First-principles data

the gas-phase reaction FeCpCl(CO)2 → FeCp(CO)2 + Cl
functional: a collision-limit estimate on CCSD(T)//PBE0-D3(BJ)
remark: not checked against measurements; a large T1 diagnostic
maximum possible log10 k∞ at 200 °C, k∞ in s⁻¹: -15.7
maximum possible log10 k∞ at 300 °C, k∞ in s⁻¹: -10.0
maximum possible log10 k∞ at 400 °C, k∞ in s⁻¹: -5.9

the gas-phase reaction [Bi(OH)3]2 → 2 Bi(OH)3
functional: a collision-limit estimate on ωB97M-V//PBE0-D3(BJ)
remark: not checked against measurements
maximum possible log10 k∞ at 200 °C, k∞ in s⁻¹: 9.4
maximum possible log10 k∞ at 300 °C, k∞ in s⁻¹: 11.2
maximum possible log10 k∞ at 400 °C, k∞ in s⁻¹: 12.4

gas-phase reaction SbH2F → SbH2 + F
functional: a collision-limit estimate on r2SCAN-D4//PBE0-D3(BJ)
remark: not checked against measurements
maximum possible log10 k∞ at 200 °C, k∞ in s⁻¹: -29.9
maximum possible log10 k∞ at 300 °C, k∞ in s⁻¹: -21.8
maximum possible log10 k∞ at 400 °C, k∞ in s⁻¹: -16.1

gas-phase reaction As(SiH3)Cl2 → AsCl2 + SiH3
functional: a collision-limit estimate on PBE0-D3(BJ)
remark: not checked against measurements
maximum possible log10 k∞ at 200 °C, k∞ in s⁻¹: -7.4
maximum possible log10 k∞ at 300 °C, k∞ in s⁻¹: -3.0
maximum possible log10 k∞ at 400 °C, k∞ in s⁻¹: 0.1

gas-phase reaction AlMe(OMe)2 → AlMe(OMe) + OMe
functional: a collision-limit estimate on ωB97M-V//PBE0-D3(BJ)
remark: not checked against measurements
maximum possible log10 k∞ at 200 °C, k∞ in s⁻¹: -34.5
maximum possible log10 k∞ at 300 °C, k∞ in s⁻¹: -25.2
maximum possible log10 k∞ at 400 °C, k∞ in s⁻¹: -18.7

the gas-phase reaction NbCl4(OMe) → NbCl4 + OMe
functional: a collision-limit estimate on CCSD(T)//PBE0-D3(BJ)
remark: not checked against measurements
maximum possible log10 k∞ at 200 °C, k∞ in s⁻¹: -17.4
maximum possible log10 k∞ at 300 °C, k∞ in s⁻¹: -11.1
maximum possible log10 k∞ at 400 °C, k∞ in s⁻¹: -6.7

gas-phase reaction MoO2F2 → MoO2F + F
functional: a collision-limit estimate on ωB97M(2)//PBE0-D3(BJ)
remark: not checked against measurements
maximum possible log10 k∞ at 200 °C, k∞ in s⁻¹: -42.3
maximum possible log10 k∞ at 300 °C, k∞ in s⁻¹: -31.8
maximum possible log10 k∞ at 400 °C, k∞ in s⁻¹: -24.4

gas-phase reaction SnMe3(acac) → SnMe3 + acac, acac: acetylacetonato
functional: a collision-limit estimate on r2SCAN-D4//PBE0-D3(BJ)
remark: not checked against measurements
maximum possible log10 k∞ at 200 °C, k∞ in s⁻¹: -14.1
maximum possible log10 k∞ at 300 °C, k∞ in s⁻¹: -8.2
maximum possible log10 k∞ at 400 °C, k∞ in s⁻¹: -4.1

the gas-phase reaction Hf(CH2tBu)Cl3 → HfCl3 + CH2tBu
functional: a collision-limit estimate on PBE0-D3(BJ)
remark: not checked against measurements
maximum possible log10 k∞ at 200 °C, k∞ in s⁻¹: -13.6
maximum possible log10 k∞ at 300 °C, k∞ in s⁻¹: -7.8
maximum possible log10 k∞ at 400 °C, k∞ in s⁻¹: -3.7

gas-phase reaction NHI2 → NI2 + H
functional: a collision-limit estimate on r2SCAN-D4//PBE0-D3(BJ)
remark: not checked against measurements
maximum possible log10 k∞ at 200 °C, k∞ in s⁻¹: -19.9
maximum possible log10 k∞ at 300 °C, k∞ in s⁻¹: -13.5
maximum possible log10 k∞ at 400 °C, k∞ in s⁻¹: -9.1

gas-phase reaction Rh(MeCp)(CO)2 → Rh(MeCp)(CO) + CO
functional: a collision-limit estimate on ωB97M(2)//PBE0-D3(BJ)
remark: not checked against measurements; a ground state's spin is unsure
maximum possible log10 k∞ at 200 °C, k∞ in s⁻¹: -7.5
maximum possible log10 k∞ at 300 °C, k∞ in s⁻¹: -3.1
maximum possible log10 k∞ at 400 °C, k∞ in s⁻¹: 0.1

gas-phase reaction Mg(hmds)2 → Mg(hmds) + hmds, hmds: bis(trimethylsilyl)amido
functional: a collision-limit estimate on PBE0-D3(BJ)
remark: not checked against measurements
maximum possible log10 k∞ at 200 °C, k∞ in s⁻¹: -24.7
maximum possible log10 k∞ at 300 °C, k∞ in s⁻¹: -16.9
maximum possible log10 k∞ at 400 °C, k∞ in s⁻¹: -11.4

the gas-phase reaction InBr3(OMe2) → InBr3 + Me2O
functional: a collision-limit estimate on CCSD(T)//PBE0-D3(BJ)
remark: not checked against measurements
maximum possible log10 k∞ at 200 °C, k∞ in s⁻¹: 7.2
maximum possible log10 k∞ at 300 °C, k∞ in s⁻¹: 9.0
maximum possible log10 k∞ at 400 °C, k∞ in s⁻¹: 10.3

gas-phase reaction SeMeEt → SeMe + Et
functional: a collision-limit estimate on CCSD(T)//PBE0-D3(BJ)
remark: not checked against measurements
maximum possible log10 k∞ at 200 °C, k∞ in s⁻¹: -9.6
maximum possible log10 k∞ at 300 °C, k∞ in s⁻¹: -4.6
maximum possible log10 k∞ at 400 °C, k∞ in s⁻¹: -1.2

gas-phase reaction GaBr3(PMe3) → GaBr3 + PMe3
functional: a collision-limit estimate on ωB97M(2)//PBE0-D3(BJ)
remark: not checked against measurements
maximum possible log10 k∞ at 200 °C, k∞ in s⁻¹: 2.4
maximum possible log10 k∞ at 300 °C, k∞ in s⁻¹: 5.2
maximum possible log10 k∞ at 400 °C, k∞ in s⁻¹: 7.2

gas-phase reaction Zr(MeCp)(OtBu)3 → Zr(MeCp)(OtBu)2 + OtBu
functional: a collision-limit estimate on PBE0-D3(BJ)
remark: not checked against measurements
maximum possible log10 k∞ at 200 °C, k∞ in s⁻¹: -28.0
maximum possible log10 k∞ at 300 °C, k∞ in s⁻¹: -19.5
maximum possible log10 k∞ at 400 °C, k∞ in s⁻¹: -13.6